{"compound": "Al1 F6 K1 Mg1", "space_group": "Imma", "method": "DFT (PBE)", "magnetic moment per atom [μB per atom]": 0.00}
{"compound": "Br3 Li1 Pb1", "space_group": "R3c", "method": "r2SCAN meta-GGA", "magnetic moment per atom [μB per atom]": 0.00}
{"compound": "Cu1 Rh3 Tm2", "space_group": "R3̄m", "method": "r2SCAN meta-GGA", "remark": "4f moments left out", "magnetic moment per atom [μB per atom]": 0.00}
{"compound": "Cl6 Os1 Rb1", "space_group": "R3̄", "method": "r2SCANh", "magnetic moment per atom [μB per atom]": 0.00}
{"compound": "Ag1 Cl6 Cr1 Cs2", "space_group": "P3̄m1", "method": "r2SCAN+U+rVV10", "magnetic moment per atom [μB per atom]": 0.00}
{"compound": "Au2 Ga1 Ge1 La1", "space_group": "I4mm", "method": "r2SCAN meta-GGA", "magnetic moment per atom [μB per atom]": 0.00}
{"compound": "Rh1 Si1 Zr1", "space_group": "Pnma", "method": "r2SCAN meta-GGA", "magnetic moment per atom [μB per atom]": 0.00}
{"compound": "Sm3O4Br", "space_group": "P4/mmm", "method": "DFT (PBE)", "remark": "4f moments left out", "magnetic moment per atom [μB per atom]": 0.00}
{"compound": "Ge2 Mn1 Os4 V1", "space_group": "P4/mmm", "method": "r2SCAN meta-GGA", "magnetic moment per atom [μB per atom]": 0.51}
{"compound": "KIrSe2", "space_group": "P63/mmc", "method": "DFT (PBE)", "magnetic moment per atom [μB per atom]": 0.00}
{"compound": "BaSrGa4H4", "space_group": "P-3m1", "method": "r2SCAN meta-GGA", "magnetic moment per atom [μB per atom]": 0.00}
{"compound": "Al1 As2 Na1 Rb2", "space_group": "Ibam", "method": "DFT (PBE)", "magnetic moment per atom [μB per atom]": 0.00}
{"compound": "InHf2NbO8", "space_group": "P2", "method": "r2SCANh", "magnetic moment per atom [μB per atom]": 0.00}
{"compound": "Cd1 Li2 Rh1", "space_group": "F4̄3m", "method": "r2SCAN meta-GGA", "magnetic moment per atom [μB per atom]": 0.00}
{"compound": "La1 Mg1 P1 Te1", "space_group": "P6₃mc", "method": "r2SCAN meta-GGA", "magnetic moment per atom [μB per atom]": 0.00}
{"compound": "RbCuPd2S4", "space_group": "C2/m", "method": "r2SCAN meta-GGA", "magnetic moment per atom [μB per atom]": 0.00}